Calculated properties

Formula; Symmetry; Theory; Remark; Result
Cd2ZrF8·6H2O; C2/c; r2SCAN+rVV10; -; specific heat at constant volume at 298 K 0.736 kJ/(kg K)
CsBiSnCl6; P312; r2SCAN+rVV10; "has imaginary modes; without LO-TO splitting"; ω_max(Γ) 246 cm-1
Mn3Ga2O8; C2/m; r2SCAN+U; -; specific heat at constant volume at 298 K 0.544 kJ/(kg K)
Fe2Se3S; Pm; r²SCAN; signs depend on the cell's orientation; "second-order NLO tensor element d11 -43.3 pm/V; second-order NLO tensor element d13 -16.3 pm/V; second-order NLO tensor element d31 13.4 pm/V; second-order NLO tensor element d12 -9.81 pm/V; second-order NLO tensor element d32 9.47 pm/V; second-order NLO tensor element d33 -8.24 pm/V"